Computed values

crystal, symmetry, system, functional, remark, result
YScAlN3, No. 156, -, PBEsol, -, bulk modulus 203 GPa
VW2MoSi8, No. 65, -, PBEsol, -, Debye characteristic temperature from elastic data 659.0 K
Ba2AgGa, No. 160, -, PBEsol, without LO-TO splitting, highest optical phonon frequency at Γ 153 cm⁻¹
ScBiS2, No. 15, under uniaxial strain of -2.4% in the [010] direction, r²SCAN, without LO-TO splitting, highest optical phonon frequency at Γ 361 cm⁻¹